First-principles data

When the (100) surface of MnFeCo in Fmm2 (6.8 Å film) is calculated with PBE, the magnetic moment is 2.17 μB/atom. When a neutral S monovacancy (next to 2 Bi and 1 Sb) in a sheet of BiSb₃S₃Te₃ (20-atom cell) is calculated with HSE06@PBE, the theoretical widest band gap in the vicinity of the Fermi level is 0.907 eV and the theoretical E_LUMO − E_HOMO is 0.907 eV. When the (010) facet of GaAl₂N₃ in Imm2, #44 (9.4 Å film) is calculated with HSE06@PBE, the conduction band minimum below the vacuum level is 3.07 eV. When the (11-20) facet of ordered CaSe₀.₅Te₀.₅ in R-3m, #166 (8.7 Å film) is calculated with PBEsol+D3(BJ), the theoretical Eg is 1.81 eV. We ran PBE on the (11-20) surface of CaAl2Si2 in P-3m1 (4.2 Å film) and found that its conduction band minimum below the vacuum level is 3.65 eV. When a neutral P-on-Al antisite (site 3 of 4) in In₂Al₄NP₅ in P1, #1 (24-atom cell) is calculated with mBJ, the total spin moment per cell is 0.000 Bohr magnetons and the largest atomic spin magnetic moment is 0.000 Bohr magnetons. We ran PET-OMat-S (machine-learned potential) on a neutral Al-on-Ga antisite in ordered Ga₀.₅Al₀.₅P in R3m, #160 (28-atom cell, from the pure elements) and found that its E_form is -0.41 eV. Experimentally, ZnSb (Pbca) has a band gap of 0.49 eV (single crystal). When CdSb-type zinc monoantimonide is calculated with PBE+D3 (remark: doubtful: the gap is so narrow that the bands may be crossed or inverted), the theoretical Eg is 0.06 eV. When O substituting for F in CaF2 in Fm-3m (1 in 16) is calculated with PBEsol, the total spin moment per cell is 1 Bohr magnetons. When the (100) facet of wurtzite-derived magnesium germanium nitride (13.7 Å film) is calculated with LDA (remark: doubtful: it includes the strain energy of another functional's geometry), the surface energy per unit area is 1.97 J m-2. We ran LDA on a neutral As-on-N antisite (site 3 of 4) in ordered Ga₂.₅Al₀.₅N₂As in P3m1, #156 (36-atom cell, from the pure elements) (remark: doubtful: it includes the strain energy of another functional's geometry) and found that its E_form is 1.35 eV. We ran r2SCAN on a (110) film of EuO (about 9 Å thick) and found that its theoretical Eg is 0.00 eV. We ran PBEsol on the (100) surface of InAl2Sb3 in Imm2 (4.4 Å film) and found that its conduction band minimum below the vacuum level is 3.74 eV. We ran rSCAN on an Au-on-Rh substitution in RhCuAl₄ in I422, #97 (1 in 4) (remark: doubtful: it includes the strain energy of another functional's geometry) and found that its substitutional energy is 1.69 eV. When the (010) facet of calcium plumbate (Ca₂PbO₄) in Pbam, #55 (19.8 Å film) is calculated with HSE06@PBE, the theoretical minimum direct band gap is 2.858 eV. In experiments on BN (cubic, F-43m), the electron affinity is -0.3 eV. We ran LDA on a sheet of BN in P-6m2 (5 layers) and found that its conduction band minimum below the vacuum level is 1.80 eV.